First-principles data

| Compound | Symmetry | System | Theory | Remark | Result |
|---|---|---|---|---|---|
| the gas-phase ligand exchange Mo(CH2CHCH2)Cp(CO)2 + BH3 → MoHCp(CO)2 + BH2CH2CHCH2 | - | - | transition-state theory with Eckart tunneling on ωB97M-V//ωB97X-D3(BJ) | not checked against measurements | log₁₀ reaction probability per collision (100 °C, high-pressure limit) -14.8; log₁₀ reaction probability per collision (200 °C, high-pressure limit) -11.1; log₁₀ reaction probability per collision (300 °C, high-pressure limit) -9.0; log₁₀ reaction probability per collision (400 °C, high-pressure limit) -8.1 |
| Pt(CH3)2(CO)2 + NH3 → PtH(CH3)2(NH2)(CO)2 (gas phase, oxidative addition) | - | - | r2SCAN-D4//ωB97X-D3(BJ) | the same calculation in ωB97M-V missed its lab check on activation energies | H(TS) − H(separated reactants) at 298 K on the singlet (S = 0) surface 249.2 kJ/mol |
| gas-phase dissociative ionization e⁻ + WCl5(NEtMe) → WCl5 + NEtMe⁺ (rearranged) + 2 e⁻ | - | - | ωB97M-V//ωB97X-D3(BJ) | not checked against measurements | 0 K thermochemical threshold energy 7.12 eV |
| α-quartz SiO2 | P3221 | boron–germanium defect pair (BSi–GeSi), charge 0, spin 1/2, about C1 symmetry, nucleus: Si with 4 O at 1.61 to 1.62 Å, 3.33 Å from the atom with the most spin | r2SCAN on HSE06 geometries | the isotropic part lacks core polarization | ²⁹Si Fermi contact term 0.15 MHz; ²⁹Si dipolar hyperfine coupling T (A∥ = a_iso + 2T) -0.38 MHz |
| monoclinic (P21/c) ZrO2 | - | clamped to the polar phase's (101) plane at +3% biaxial strain, in its own lowest orientation | HSE06 on r2SCAN+rVV10 geometries | not checked against measurements | theoretical E_g 5.65 eV |
| native copper oxide modeled as Cu2O(100) with 5.6 bridging OH nm⁻² | - | WF6 adsorbed, 1.43 nm² cell, gas at 10 Pa | transition-state theory on optB88-vdW//r2SCAN+rVV10 | not checked against measurements | log10 θ_mol,eq (fractional, non-reactive) at 250 °C -7.9 |
| W self-diffusion along the Σ9 (114)[1-10] symmetric tilt grain boundary in bcc W | - | - | DFT-PBEsol | the same calculation in r2SCAN missed its lab check | v_W migration energy, [1-10] direction 1.81 eV; v_W migration energy, [22-1] direction 1.81 eV; W SIA migration energy along [1-10] 0.60 eV; W SIA migration energy along [22-1] 1.28 eV |
| gas-phase electron-impact dissociative ionization SbCl2Br + e⁻ → Cl⁺ + SbClBr + 2e⁻ | - | - | CCSD(T)//ωB97X-D3(BJ) | not checked against measurements | 0 K thermochemical threshold energy 16.21 eV |